Computed values

At the a mean-field microkinetic model on RPBE//rev-vdW-DF2 (worse than guessing on published processes) level, thermal ALD of RuSi on Ru/Si-terminated CsCl-type RuSi(110) from Ru(C6H6)(chd), then SiH2I2 (doses: 10 Pa for 2 s then 100 Pa for 10 s, with 5 s purges, chd: 1,3-cyclohexadiene) (remark: this model missed its lab check; growth from the precursor alone may be false; the model has no sink for the precursor's carbon, so any that stays limits growth; some by-products' volatility is assumed; no growth of RuSi; that may be false, as this functional puts deposition too far uphill) shows a net Ru growth per cycle (400 °C) of 0.00 atoms/nm² and a net Si growth per cycle (400 °C) of 0.00 atoms/nm².
At the a mean-field microkinetic model on r2SCAN+rVV10//rev-vdW-DF2 (worse than guessing on published processes) level, thermal ALD of Ru on Ru(10-15) using Ru(tmm)(CO)3 and H2O (doses: 10 Pa for 2 s then 100 Pa for 10 s, with 5 s purges, tmm: trimethylenemethane) (remark: this model missed its lab check; every site acts as a step edge in the model; the precursor already loosens a ligand as it lands; the model has no sink for the precursor's carbon, so any that stays limits growth; no growth of Ru, with solid C favoured; that may be false, as this functional puts deposition too far uphill; not yet steady) shows a net Ru growth per cycle (100 °C) of 0.0091 atoms/nm² and a net Ru growth per cycle (200 °C) of 0.040 atoms/nm².